PBEsol on HSE06 geometries predicts that lutetium incorporated on the hafnium sublattice next to titanium incorporated on the hafnium sublattice in monoclinic HfO2 (charge +2, spin 3/2, about C1 symmetry, nucleus: O with 2 Hf at 2.12 to 2.23 Å and 1 Lu at 2.29 Å, 5.08 Å from the atom with the most spin) has an isotropic ¹⁷O hyperfine coupling a of -6.44 MHz, an axial ¹⁷O hyperfine coupling b (A∥ = a + 2b) of -22.4 MHz, a quadrupole coupling eQVzz/h of ¹⁷O of -6.95 MHz and a net spin on the atom (in its Voronoi cell) of 0.501 electrons.
TASK on r2SCAN geometries predicts that GaN (P63mc) with Cl on 1.39% of the N sites (6.1×10²⁰ cm⁻³) (periodic array of neutral dopants, at the undoped r2SCAN lattice, no spin-orbit coupling) (remark: the same calculation in HSE06 missed its lab check) has a Fermi level above the valence band edge of 4.253 eV, a rise of the absorption edge of 1.462 eV, an optical effective mass of the electrons of 0.449 m_e and a unscreened plasma energy of 1.94 eV.
r²SCAN predicts that Mg on Ta's site in Ta4N5 [I4/m] has a Bader charge of Mg of 1.73 e, a magnetic moment of Mg of 0 μB, a relaxation volume of -0.3 Å³ and a shortest Mg-N distance of 2.12 Å.
r²SCAN predicts that an O atom (bonded to 4 In; 3.52 Å from the defect) at an O vacancy (charge 0; the missing O was bonded to 2 In and 1 Ga; nearest metals In at 1.6 Å, Ga at 1.7 Å, In at 2.6 Å, In at 3.3 Å and In at 3.6 Å) in amorphous In-Ga-O with In:Ga = 2:1 (remark: such values missed their lab check; a learned potential made the glass) has a quadrupole coupling C_Q of ¹⁷O of -2.81 MHz and a field-gradient asymmetry η of 0.71.